* amorphous Ga-Zn oxide (Ga:Zn = 2:1), O atom (of those within 4 Å) whose 1s level changes most at an O vacancy (charge +2): HSE06 ΔSCF on r2SCAN geometries (remark: not checked against measurements; a learned potential made the glass; some sites include a lasting rearrangement of the glass) O 1s binding energy shift scatter (1σ, 34 sites) 0.52 eV
* amorphous 1:4:1 indium-gallium-zinc oxide, O atom (of those within 4 Å) whose 1s level changes most at an O vacancy holding one H (charge -1; with two electrons trapped on metals): LAK ΔSCF on r2SCAN geometries (remark: not checked against measurements; a learned potential made the glass; some sites may ionize in a larger cell; some sites include a lasting rearrangement of the glass; most sites are probably less stable than at charge +1) O 1s binding energy shift scatter (1σ, 26 sites) 0.52 eV